Computed values

Compound  Space group  System  Method  Remark  Result  experiment
hexagonal AsPd2Te (11-20)  No. 187  6.0 Å film  r2SCAN+SOC  -  work function 4.89 eV  -
tetragonal Ir2MoNi6Rh6W  No. 121  -  MACE-MPA-0 (machine-learned potential)  -  shear modulus (Hill average) 110.1 GPa; Young's modulus (Hill average) 289.2 GPa; highest zone-centre vibration of the computed cell 222.7 cm⁻¹; energy of mixing from MoIrRh3Ni3 and WIrRh3Ni3 in the P-4m2 structure 0.342 meV/atom; Poisson's ratio (Hill average) 0.313; longitudinal speed of sound in a polycrystal 5.632 km/s  -
cubic AlAuCuMn  No. 216  -  TASK  -  net magnetic moment 1.02 μB per atom  -
Pd3In  Pmmn  -  r2SCAN+SOC  -  density of states within about 0.2 eV of the Fermi level 0.377 states/eV per atom  -
monoclinic BaIrO3  No. 15  scandium dopant on a barium site (ScBa) (10-fold site), 1 in 6  HSE12s  -  density of states within about 0.4 eV of the Fermi level 0.252 states/eV per atom  -
triclinic Pd13Sn2  No. 2  neutral palladium-site vacancy (VPd) (site 3 of 7), 30-atom cell, Pd-rich  DFT-PBEsol  -  formation energy 1.08 eV  -
tetragonal B2NP (100)  No. 115  7.2 Å film  DFT-r2SCAN  -  mean distance to the nearest neighbour 1.689 Å; distance between the film's outermost nuclei 6.487 Å; shortest distance between two atoms 1.514 Å  -
Sc2InAlN4  P4/mmm  (110) surface, 8.9 Å film  DFT-HSE06  -  computed band gap 1.50 eV  -
hexagonal AlNi3Ta2 (10-10)  No. 194  12.6 Å film  DFT-PBEsol  -  surface energy 2.89 J/m²  -
Mg2ZnS2Se  Cmc21  (100) surface, 6.0 Å film  DFT-PBEsol  -  ionization potential 5.73 eV  -
tetragonal B2Co2Tb (100)  No. 139  3.5 Å film  DFT-PBEsol  not the ground state  work function 3.31 eV  -
Co2NiAl3  P3m1  neutral Co-on-Ni antisite, 54-atom cell  vdW-DF-cx  -  density of states within about 0.4 eV of the Fermi level 0.735 states/eV per atom; spin polarisation near the Fermi level -36.11 %; net spin moment of the cell 21.92 μB; largest spin moment on one atom 1.365 μB  -
orthorhombic Mo5N4Ti2V  No. 25  -  HSEsol  -  density of states within about 0.4 eV of the Fermi level 0.395 states/eV per atom  -
rhombohedral Bi2CaLi2Na2 (11-20)  No. 166  9.9 Å film  HSE12  -  electron affinity 2.82 eV  -
MgY2  Cmcm  (001) surface, 13.5 Å film  DFT-r2SCAN  -  work function 3.44 eV  -
tetragonal CuMo4Nb5  No. 123  neutral molybdenum-site vacancy (VMo) (8-fold site), 40-atom cell  r2SCAN+SOC  -  density of states within about 0.4 eV of the Fermi level 0.820 states/eV per atom  -
orthorhombic BeCd2Te3  No. 36  -  revM11  -  computed band gap 6.43 eV  -
rhombohedral C2N2TaZr3  No. 166  -  DFT-r2SCAN  -  lattice constant a 3.240 Å; lattice constant c 31.77 Å  -
orthorhombic Mo3Ti  No. 65  neutral molybdenum-site vacancy (VMo) (next to 6 Mo and 2 Ti), 36-atom cell, Mo-rich  DFT-PBEsol  -  formation energy 3.46 eV  -
monoclinic As2SSe2  No. 12  cadmium dopant on an arsenic site (CdAs) (6-fold site), 1 in 12  HSE06+D3(BJ)  -  computed widest gap near the Fermi level 1.261 eV; computed gap between filled and empty levels 0.000 eV  undoped As2SSe2 (amorphous): optical gap 1.62 eV (298 K, glass; edge at 15% transmission, 0.178 cm thick (absorption about 8 cm-1), optical transmission)
monoclinic FrTe2V (001)  No. 15  11.3 Å film  r2SCAN+D3(BJ)-ATM  -  density of states within about 0.2 eV of the Fermi level 0.337 states/eV per atom; spin polarisation near the Fermi level 100 %; largest spin moment on one atom 2.214 μB  -
LiTlCl4  C2/m  sheet, 1 layer  r2SCAN+D3(BJ)  -  formation energy -1.28 eV per atom  -
orthorhombic AsMoP (010)  No. 36  17.2 Å film  DFT-r2SCAN  -  work function 4.84 eV  -
hexagonal CdO (11-20)  No. 194  9.6 Å film  DFT-r2SCAN  -  ionization potential 5.40 eV  -
cubic CdO2  No. 205  neutral cadmium-site vacancy (VCd), 24-atom cell  DFT-HSE06  -  computed widest gap near the Fermi level 3.189 eV; computed gap between filled and empty levels 0.000 eV  -
Ir3InAl2  P4/mmm  (110) surface, 8.4 Å film  MS1  -  density of states within about 0.2 eV of the Fermi level 0.568 states/eV per atom  -
YPdAs  Pnma  (100) surface, 13.9 Å film  DFT-HSE06  doubtful: it includes the strain energy of another functional's geometry  surface energy 1.45 J/m²  -
Ta7Mo  R-3m  (11-20) surface, 11.5 Å film  EAM (force field)  -  surface energy 2.03 J/m²  -
hexagonal N5TaW4  No. 187  selenium dopant on a nitrogen site (SeN) (site 1 of 3), 1 in 20  r2SCAN+SOC  doubtful: the cells may differ in a second way, such as a distortion that only some of them made, so their differences needn't come from the stated change  density of states within about 0.4 eV of the Fermi level 0.384 states/eV per atom  -
tetragonal Al2Au2Sr (100)  No. 139  6.5 Å film  MACE-MPA-0 (machine-learned potential)  -  surface energy 0.87 J/m²  -
tetragonal CuInPd2 (100)  No. 139  6.1 Å film  DFT-r2SCAN  -  surface energy 1.39 J/m²  -
triclinic NiPtS4  No. 2  -  rVV10  -  bulk modulus 58 GPa  -